Simulation summary

Crystal, Space group, System, Functional, Remark, Result
fivefold site of ScF3(100), -, "reaction Sc(SCH3)3* → Sc vacancy + Sc(SCH3)3(g) at a top Sc atom (originally bonded to 5 F), 1.62 nm² cell", RPBE//r²SCAN+rVV10, not checked against measurements; a state may be metastable; includes a rearrangement of the surface; the vacancy's form may be peculiar to r2SCAN+rVV10, desorption energy of the etch product 3.56 eV
unpassivated (10-10) face of wurtzite ZnO, -, "ordered monolayer of the amine C12H27N (R-NH2 → RNH2*, R = dodecyl), 4.47 molecules per nm², 3 per cell", rev-vdW-DF2, -, number of gauche bonds in the tails 0 per cell; mean number of bonds to the surface 1 per molecule; mean bond length from the molecule's N to the surface's Zn 2.11 Å
tantalum disilicide (TaSi2), P6_222, "Fe diffusion via vacancies, on Ta's site, paired with a vacancy of Ta", r2SCAN meta-GGA, this method missed its lab check; an upper bound; a lower path may be missing, activation energy of diffusion at a fixed vacancy concentration 5.37 eV
A-lanthana, -, "Bi replacing La, net spin 0 μB at charge +2 and 1 μB at charge +1", HSE06 hybrid DFT, one charge is never the lowest (negative U), transition level above valence band (+2/+1) 1.92 eV; transition level below conduction band (+2/+1) 3.32 eV
monoclinic hafnia, P2_1/c, "W replacing Hf next to H at an interstitial site, net spin 2 μB at charge +1 and 1 μB at charge 0, in a metastable form at charge +1", DD-r²SCAN, one vibration describes it poorly; the host also self-traps holes; such values missed their lab check, emission width at 0 K (hole capture at charge 0) 0.52 eV
defect complex of C_O and H near the interface of amorphous Al2O3 on amorphous InGa3Zn2O8, -, 1.8 Å into the amorphous InGa3Zn2O8 from interface 1, HSE06 hybrid DFT, one site in one model; includes a wider rearrangement of the stack; an unsure charge correction; its depth differs with its charge; the passivant doesn't stay bonded at the defect; not checked against measurements, binding energy (positive if bound) relative to a free H atom (Fermi level at the VBM of amorphous InGa3Zn2O8) 4.83 eV; binding energy (positive if bound) relative to a free H atom (Fermi level at mid-gap of amorphous InGa3Zn2O8) 3.40 eV; binding energy (positive if bound) relative to a free H atom (Fermi level at the CBM of amorphous InGa3Zn2O8) 1.97 eV
bare (100)-oriented MgO surface, -, "ordered monolayer of the carboxylic acid C7H6O2 (R-COOH → RCOO* + H*, R = phenyl, H* on a surface anion), 3.25 molecules per nm², 2 per cell", rev-vdW-DF2, not checked against measurements, "reaction energy per molecule (from the uncoated surface and the gas, negative if favourable) -1.68 eV; reaction energy per area (from the uncoated surface and the gas, negative if favourable) -5.5 eV/nm²"
CH3CH2I(ads) → CH2CH2I(ads) + H(ads) on Mo(110) at a PF3 precoverage of 3.6 nm⁻², -, 1.12 nm² cell, harmonic transition-state theory on optB88-vdW//rev-vdW-DF2, the same calculation in rev-vdW-DF2 missed its lab check on clean surfaces' barriers; any barrier to entering the layer is left out; the saddle is mainly another motion than the bond's breaking; further bonds break past the saddle, "log10 of the reaction probability per collision from the gas (300 °C, if the layer doesn't block it) 0.0"
the reaction Al(CH3)2Cl* → Al(CH3)Cl* + CH3* on Al/Ir-terminated IrAl(110) precovered with 2.9 PF3 per nm², -, 1.02 nm² cell, r²SCAN+rVV10//rev-vdW-DF2, the same calculation in rev-vdW-DF2 missed its lab check on clean surfaces' barriers; the saddle has no imaginary mode on a rigid slab; the clean surface's value is doubtful, "energy of the transition state less that on the clean surface, both relative to the gas 0.10 eV"
amorphous Si3N4 with 4.3 NH2 and 4.3 NH per nm², -, "etch step (*N)2(*NH)Si(NH2) + HCl(g) → (*N)2(*NH)SiCl + NH3(g) (HCl replacing NH2), at the Si that starts bonded to N at 1.71, N at 1.71, N at 1.81 and N at 1.85 Å, whose 1.71 Å bond breaks, 1.16 nm² cell", r²SCAN+rVV10, "one patch of a glass that a learned potential made; one site of one small amorphous model; the saddle covers only a later part of the step; the surface is metastable, as it has a lower form", zero-point correction to the transition-state energy (relative to the separated reactants) 0.17 eV
"magnesium-doped Hf0.75Zr0.25O2 in the polar Pca2_1 phase, Mg on 3.12% of cation sites with compensating V_O on 1.56% of O sites", -, "stress-free, one quasi-random Hf23Zr8MgO63 cell", HSE06 hybrid DFT, not checked against measurements, mean optical permittivity 4.42
"Ru(0001) + 1/4 ML O (hcp hollows, 2×2)", -, "band of the C-H stretch of CH3 bonded to N (the lower in wavenumber of 2 such; one mode per cell) at the reacting site after the step SiMe3(NMe2) → SiMe3* + NMe2*, 1.0 nm² cell", rev-vdW-DF2, the product may have lower forms, mean length of the stretching bonds 1.135 Å
h-BN, P63/mmc, "O on N's site next to a vacancy of B, at the measured lattice, charge -1, spin 1/2, about C2v symmetry, nucleus: N with 3 B at 1.44 to 1.49 Å, 2.47 Å from the atom with the most spin, mean of 2 alike", PBEsol on HSE06 geometries, -, isotropic ¹⁴N hyperfine coupling a 8.34 MHz; axial ¹⁴N hyperfine coupling b (A∥ = a + 2b) 1.38 MHz; quadrupole coupling eQVzz/h of ¹⁴N 0.09 MHz; net spin on the atom (in its Voronoi cell) 0.022 electrons
fluorinated (-111) surface of monoclinic ZrO2 with 18.0 F atoms per nm², -, "top Zr atom (originally bonded to 6 F; already out on the surface, 6.4 Å from its lattice site) carrying 2 NH3, in a rebuilt form of the surface, 1.33 nm² cell", r²SCAN+rVV10, "the surface has many rebuilt forms, and lower ones may exist; the surface is metastable, as it has a lower form", Bader charge of the Zr atom 2.79 e; total Bader charge of the ligands 0.27 e; outward displacement of the Zr atom -0.30 Å; length of the Zr atom's shortest bond to the surface 2.17 Å; number of the Zr atom's remaining bonds to the surface 3
"scandium-doped HfO2 in the polar Pca2_1 phase, Sc on 6.25% of cation sites with compensating V_O on 1.56% of O sites", -, "(001) film at +2% biaxial strain, one quasi-random Hf30Sc2O63 cell, uniform polarization reversal with the polar and spacer layers swapping roles", r²SCAN+rVV10, -, mean travel of the anions relative to the cations 0.500 Å; effective charge of an anion over its travel -1.86 e
α-AlF3(01-12) at its sixfold-coordinated site, -, "ligand transfer F* + Al(C2H5)3 → C2H5* + AlF(C2H5)2, which hands C2H5 to a top Al atom (originally bonded to 6 F), 1.92 nm² cell", ωB97M-V//r²SCAN+rVV10, not checked against measurements; the product has a lower form, reaction energy (from the most strongly bound state found to the separated products) 3.08 eV
clean iridium (111) surface, -, "ordered monolayer of the amine C12H27N (R-NH2 → RNH2*, R = dodecyl), 3.93 molecules per nm², 1 per cell", rev-vdW-DF2, -, number of gauche bonds in the tails 0 per cell; mean number of bonds to the surface 1 per molecule; bond length from the molecule's N to the surface's Ir 2.18 Å
gaseous SbHCl, -, name: chlorohydridoantimony, binary-encounter-Bethe (BEB) theory on G0W0 levels//ωB97X-D3(BJ), not checked against measurements, total electron-impact ionization cross section at 10 eV 0.212 Å²; total electron-impact ionization cross section at 12 eV 0.739 Å²; total electron-impact ionization cross section at 15 eV 2.31 Å²; total electron-impact ionization cross section at 20 eV 4.59 Å²; total electron-impact ionization cross section at 30 eV 7.30 Å²; total electron-impact ionization cross section at 50 eV 8.88 Å²
antimony(III) telluride (Sb2Te3), -, "Sb primary knock-on atom (PKA), tetradymite structure, bonded to 6 Te, 140-atom cell at 0 K, at r2SCAN+rVV10's lattice, kicked about 3° off [11-20], 43° from pointing at a bonded neighbour, on a line that passes 0.2 Å from the Sb atom 4.3 Å ahead, one trajectory after a recoil of 7.57 eV", r²SCAN molecular dynamics, -, potential energy over the perfect crystal's (at 8.04 fs) 0.18 eV; potential energy over the perfect crystal's (at 11.33 fs) 0.35 eV; potential energy over the perfect crystal's (at 18.04 fs) 0.92 eV; potential energy over the perfect crystal's (at 25.1 fs) 1.76 eV; potential energy over the perfect crystal's (at 36.98 fs) 3.17 eV; potential energy over the perfect crystal's (at 52.15 fs) 3.79 eV
α-PdCl2 (110), -, "reaction Pd(OCH3)* + Cl* → Pd vacancy + PdCl(OCH3)(g) at a top Pd atom (originally bonded to 4 Cl), 1.55 nm² cell", r²SCAN+rVV10, not checked against measurements, desorption energy of the etch product 5.17 eV
an O vacancy near the interface of SiO2 on Si0.75Ge0.25(110) strained to Si, -, "3.4 Å into the amorphous SiO2 from interface 2, at a site bonded to 2 Si", TASK, one site in one model; one charge is only metastable; the carrier is trapped on other atoms nearby; its rebonding leaves an atom further out short of a bond; the same calculation in HSE06 missed its lab check, transition level above valence band of Si0.75Ge0.25 (+2/+1) -0.13 eV; transition level above valence band of Si0.75Ge0.25 (+1/0) -1.65 eV
wurtzite gallium(III) nitride, P6_3mc, "B replacing Ga next to Sc replacing Ga, in its lowest form at each charge", HSE06 hybrid DFT, not checked against measurements, change in formation energy at a hydrostatic volume change of -1.5% (charge 0) -151 meV; change in formation energy at a hydrostatic volume change of +1.5% (charge 0) 144 meV; change in formation energy at -2% biaxial strain in the (001) plane (charge 0) -300 meV; change in formation energy at +2% biaxial strain in the (001) plane (charge 0) 214 meV; change in formation energy at -1% strain under uniaxial stress along [100] in the most favourable orientation (charge 0) -56 meV; change in formation energy at +1% strain under uniaxial stress along [100] in the most favourable orientation (charge 0) 36 meV
"plasma-free ALD of Cu onto Cu(111) from [Cu{MeC(NMe)2}]2 and N2O, dosed in that order", -, "doses: 10 Pa for 2 s then 100 Pa for 10 s, with 5 s purges, Me-amd: N,N'-dimethylacetamidinate", a mean-field microkinetic model on r²SCAN+rVV10//rev-vdW-DF2 (worse than guessing on published processes), "this model missed its lab check; the precursor already loosens a ligand as it lands; the model has no sink for the precursor's carbon, so any that stays limits growth; saturation is unsure, as dense layers rebuild the surface; no growth of Cu, with solid C favoured; that may be false, as this functional puts deposition too far uphill", net Cu growth per cycle (100 °C) 0.0050 atoms/nm²
solid Cr(C10H12O2)(CO)3 (C10H12O2 has SMILES CC1(c2ccccc2)OCCO1), -, "molecular crystal, space group P-1, 2 formula units per primitive cell", rev-vdW-DF2, this method missed its lab check on differences between like compounds; this functional's sublimation energies depend on the pseudopotentials, static sublimation energy (no vibrations) 121.9 kJ/mol; sublimation enthalpy at 298 K 115.6 kJ/mol; energy to separate the crystal into unrelaxed molecules 129.2 kJ/mol; energy change of a free molecule on relaxing from its shape in the crystal -7.4 kJ/mol
NF3 on hydroxylated bixbyite In2O3(111) with 3.4 bridging OH per nm², -, "coverage 0.56 per nm², intact", r²SCAN+rVV10, "at best metastable, as a reacted form is lower in r2SCAN+rVV10", net Bader charge on the adsorbate -0.02 e; vacuum level shift on adsorption -0.04 eV
"HfO2:(La,Nb) in the polar Pca2₁ phase, on 6.25% and 6.25% of cation sites respectively", -, "clamped to the polar phase's (001) plane at -2% biaxial strain, in its own lowest orientation, one quasi-random Hf28La2Nb2O64 cell", r2SCAN meta-GGA, not checked against measurements, energy relative to the polar Pca21 film -20.6 meV per formula unit
fluorite calcium fluoride, -, "La replacing Ca, net spin 0 μB at charge +1 and 1 μB at charge 0", DD-r²SCAN + one-dimensional multiphonon theory with HSE06 coupling, "from an extrapolated curve; near or past the s-wave limit, so it only shows fast capture; such values missed their lab check badly, and real capture can be far faster", direct multiphonon capture cross-section at 300 K (electron capture at charge +1) 4.4e-13 cm²
amorphous SiO2 surface with F at an areal density of 4.1 atoms/nm², -, "C atom (bonded to 2 N, and to Si of the surface) of intact adsorbed 1,3-dimethylimidazol-2-ylidene, coverage 0.69 per nm²", PBEsol ΔSCF on r²SCAN+rVV10 geometries, "not checked against measurements; one small patch, and a learned potential made the glass; the surface is metastable, as it has a lower form", core-level C 1s binding-energy shift (relative to C bonded to 2 N in gaseous IMe) 2.11 eV
aqueous-phase scission of the aluminum–phosphorus bond in Al(OH)2(H2O)-PH2 (a molecular model for AlP) by HF, -, "3 further explicit waters, etchant at 1 mol/L, a path on which the metal first binds the new group", ωB97M-V/SMD//B3LYP-D4, "this method missed its lab check; no saddle was found, so a constrained structure stands in for it; includes the metal's uptake of water; the metal may hold too few waters", "Gibbs energy of the third transition state relative to the separated reactants (Al-P breaks, 25 °C) -99.5 kJ/mol"
hydrogen-free a-SiOC containing 9 at.% carbon (Si42C10O64 cell), -, "reaction Si-C + H2S → Si-SH + H-C of one molecule with one Si-C bond, at one 1.89 Å bond picked as typical, with the attacked Si bonded to 2 O and 2 C, and the leaving C to 4 Si at angles of 82°, 112° and 120° to the bond", transition-state theory on r²SCAN+rVV10, not checked against measurements; the glass is a bond-switching model; may be several orders of magnitude too high; no tunnelling or back reaction, "log10 of the rate constant in s⁻¹ (once the molecule is beside the bond, 25 °C) -51.0; log10 of the rate per bond in s⁻¹ (in equilibrium with the gas at 1 bar, 25 °C) -51.2"
[Pb(C2H4NO2)2]⁰(aq), -, "distorted seesaw, singlet, ligand bound by 2 amine N and 2 carboxyl O; ligand, in any protonation state: glycinate", ωB97M-V/SMD//B3LYP-D4 with no outer waters, -, HOMO energy -9.596 eV; LUMO energy (may be a diffuse state) 0.779 eV; continuum solvation energy -221.5 kJ/mol; dipole moment 5.09 D
H-terminated Ge(100)-(2×1) (one H per dimer atom), -, "surface Ge atom (bonded to 3 Ge, and to Si of the adsorbate; level with the adsorbate-free surface's top heavy atom) beside the adsorbed product of the step Ge-H* + SiCl4 → Ge-SiCl3* + HCl, coverage 0.78 per nm²", PBEsol ΔSCF on r²SCAN+rVV10 geometries, "its lab check passed, but had no case like this; a 3p hole stands in for the 3d one; the product may have lower forms", "core-level Ge 3d5/2 binding energy (from the vacuum level of the adsorbate-free surface, calibrated to one measured line) 33.79 eV; core-level Ge 3d5/2 binding-energy shift (relative to the substrate's own line) 0.09 eV"